DFT results

| compound | symmetry | system | theory | remark | result |
|---|---|---|---|---|---|
| HfZrO4 | Pc | Si on Hf's site, net spin 1 μB at charge +1 and 0 μB at charge 0 | HISS + one-dimensional multiphonon theory with HSE06 coupling | it has rearranged away from the named sites; the host also self-traps holes; near or past the s-wave limit, so it only shows fast capture; such values missed their lab check badly, and real capture can be far faster | σ$_p$ (direct multiphonon, 300 K, q = 0) 2.2e-14 cm² |
| bare monoclinic ZrO2(-111) | - | surface O atom (bonded to 2 Zr, and to Si of the adsorbate; 0.1 Å above the adsorbate-free surface's top heavy atom) beside intact adsorbed Si2Cl6, coverage 0.75 per nm² | r²SCAN+rVV10 | at best metastable, as a reacted form is lower | minimum bond distance r$_{min}$(O–Zr) 2.16 Å; largest bonded O–Zr distance 2.25 Å; interatomic distance of the O-Si bond (substrate to adsorbate) 1.68 Å |
| rhombohedral LaAlO$_3$ | - | Mg$_{\mathrm{Al}}$-Si$_{\mathrm{Al}}$ pair, charge 0, C1 symmetry, local vibrational mode: the only one, mostly of atoms other than the defect's Si | RPBE at r²SCAN's lattice | its lab check passed, but had no case like this; may lie within the host's longitudinal optical band | harmonic vibrational frequency 772 1/cm |
| uncovered (111) face of aluminum | - | C atom (in C6MoO5; bonded to O and Mo; one of 5 alike) of reacted Mo(CO)6 (split into C6MoO5 (on Al) and O (on Al)), θ = 0.91 nm⁻² | r²SCAN on r²SCAN+rVV10 geometries | other products may be lower | ground-state QTAIM charge of C 0.86 e; q$_{Bader}$(C) with the core hole (hole charge included) 0.22 e; Bader electron gain ΔN of the adsorbate in response to core ionization (overestimates the transferred charge) 0.79; max–min spread in initial-state C 1s chemical shifts among like atoms 0.48 eV |
| polar orthorhombic (Pca21) HfO2 with Gd on 6.25% of the cation sites and compensating vacancies on 1.56% of the O sites | - | (001) film at 0% biaxial strain, one quasi-random Hf30Gd2O63 cell, uniform polarization reversal through the tetragonal structure | HSE06 on r²SCAN+rVV10 geometries | 4f levels left out | theoretical band gap E$_g$ (at the transition state) 5.3 eV |
| amorphous In-Ga-Zn-O (In:Ga:Zn = 2:3:1) | - | O atom (bonded to 1 In, 1 Ga and 2 Zn; 2.75 Å from the defect) at interstitial H (charge -1; as a hydroxyl; nearest metals Zn at 2.3 Å, Zn at 2.4 Å, Ga at 2.5 Å, Ga at 2.6 Å and Zn at 2.7 Å) | r²SCAN | not checked against measurements; a learned potential made the glass; metals trap two of the electrons, and in HSE06 such forms are almost never as stable as charge +1; without the cell's charged background, about 0.2 eV higher per unit of positive charge; with the core hole its sign may differ | O 1s binding energy shift in the initial-state approximation, relative to the O mean in the pristine film 0.19 eV; defect-induced initial-state shift in the O 1s binding energy of the same atom -0.10 eV |
| amorphous gallium zinc oxide (1:1 Ga:Zn) with one O replaced by N | - | O site, pre-defect bonds 1.85/1.89 Å to Ga and 2.12/2.25 Å to Zn, E$_F$ = E$_C$, vs. ½N$_2$ and ½O$_2$ | DD-PBE0 | a learned potential made the glass; not checked against measurements, and a related check on crystals missed; a single hole may be bound too weakly; one site in one model | E$_f$ (q = 0) 4.78 eV |
| zinc-blende InP | F-43m | interstitial In, net spin 1 μB at charge +2 and 0 μB at charge +1 | DD-r²SCAN | such values missed their lab check | PL FWHM (0 K, electron capture, initial charge +2) 0.14 eV; photoluminescence linewidth at 0 K for recombination of a valence-band hole with the defect in charge state +1 0.17 eV |
| Pd$_2$Si | No. 189 | freestanding 1.68 nm thick membrane with (10$\bar{1}$0) surface orientation, made, slab of 21 atomic planes cleaved to leave Pd 0.34 Å above the underlying Si plane on each face, conduction along [0001] at 300 K | r²SCAN | not checked against measurements | G$_{ball}$/W 6.87 G₀/nm; G$_{ballistic}$/A 0.316 ×10¹⁵ S/m²; ballistic conductance per unit area relative to bulk 0.674; σ/σ$_{bulk}$ in the constant relaxation time approximation with τ = τ$_{bulk}$ 0.495 |
| amorphous GaZnO_x (Ga/Zn = 1/2) | - | O atom (of a hydroxyl; neighbours Zn at 1.96 Å (which has 4 O), Zn at 2.02 Å (4 O), Zn at 2.27 Å (4 O); H at 0.990 Å; 0.99 Å from the defect) at interstitial H (charge +1; as a hydroxyl; nearest metals Zn at 2.3 Å, Zn at 2.5 Å, Ga at 2.6 Å, Zn at 2.8 Å and Ga at 2.9 Å), broadened by 1 eV, energy scale aligned to the experimental peak of ZnO | r²SCAN with half a core hole | not checked against measurements; a learned potential made the glass; includes a lasting rearrangement of the glass | peak photoabsorption cross section in the single-peaked O K-edge spectrum 1.58 Mb |
| amorphous In-Ga-Zn-O (In:Ga:Zn = 3:2:1) | - | In atom (bonded to 5 O; to 6 O without the defect; 3.96 Å from the defect) at interstitial H (charge +1; as a hydroxyl; nearest metals Ga at 2.4 Å, In at 2.6 Å, Ga at 2.7 Å, Ga at 3.1 Å and Ga at 3.2 Å) | LAK on r²SCAN geometries | such values missed their lab check, which had only other elements; a learned potential made the glass; includes a lasting rearrangement of the glass | C_Q (e²qQ/h) of ¹¹⁵In 404 MHz |
| rutile TiO$_2$ | - | F$_{\mathrm{O}}$-V$_{\mathrm{Ti}}$ pair, charge -3, atom: F with 2 Ti at 1.95 to 2.02 Å, part of the defect | HSE06 ΔSCF on r²SCAN geometries | such values missed their lab check, which had only other elements | F 1s binding energy minus that of fluorine substituting for oxygen in charge state +1 -0.75 eV |
| the reaction Al(CH3)2ClI* → Al(CH3)2I* + Cl* on Al-terminated D023-ZrAl3(110) | - | - | harmonic transition-state theory on optB88-vdW//rev-vdW-DF2 | the same calculation in rev-vdW-DF2 missed its lab check on barriers | log₁₀ of the forward rate constant k$_f$ (s⁻¹) at 200 °C 6.4; log₁₀ of the forward rate constant k$_f$ (s⁻¹) at 300 °C 7.6; log₁₀ of the forward rate constant k$_f$ (s⁻¹) at 400 °C 8.4; log10 of the site-normalized backward rate constant in s⁻¹ at unit coverages, 300 °C 6.8 |
| non-crystalline Ga$_2$O$_3$ | - | O atom (bonded to 4 Ga; to 3 Ga without the defect; 3.01 Å from the defect) at interstitial H (charge +1; as a hydroxyl; nearest metals Ga at 2.4 Å, Ga at 2.5 Å, Ga at 2.8 Å, Ga at 3.0 Å and Ga at 3.1 Å) | HSE06 on r²SCAN geometries | such values missed their lab check; a learned potential made the glass; includes a lasting rearrangement of the glass | ¹⁷O QCC (C_Q) -4.38 MHz |
| amorphous GaZnO_x (Ga/Zn = 1/5) | - | O atom (bonded to 4 Zn; 3.96 Å from the defect) at an O vacancy (charge 0; the missing O was bonded to 2 Ga and 1 Zn; nearest metals Ga at 1.3 Å, Ga at 1.5 Å, Zn at 2.6 Å, Zn at 3.1 Å and Zn at 3.1 Å) | r²SCAN | not checked against measurements; a learned potential made the glass; with the core hole its sign may differ | O 1s binding energy shift in the initial-state approximation, relative to the O mean in the pristine film 0.18 eV; defect-induced initial-state shift in the O 1s binding energy of the same atom 0.19 eV |
| (111)-oriented bixbyite Y$_2$O$_3$ with a clean surface | - | reaction Y(CH3COO)2* + CH3COOH(g) → Y(CH3COO)3* + H* (on O) at a top Y atom (originally bonded to 5 O), A = 1.94 nm² per surface cell | ωB97M-V//r²SCAN+rVV10 | not checked against measurements; a state may be metastable | reaction energy of the ligand's uptake -2.87 eV |